formula & system & functional & shortest bond of Mn (at its best place at the wall) [Å] & Bader charge of Mn (at its best place at the wall) [e] & magnetic moment of Mn (at its best place at the wall) [μB] & shortest bond of Mn (in its preferred domain) [Å] & Bader charge of Mn (in its preferred domain) [e] & magnetic moment of Mn (in its preferred domain) [μB] \\
\hline
Mn on the Al site at the 180° domain boundary on the (11-20) plane in wurtzite AlN & armchair polarity inversion boundary, -1 charge state, one defect for every 107 Å² of boundary & r2SCAN+rVV10 & 2.05 & 1.29 & 4.26 & 2.05 & 1.29 & 4.25 \\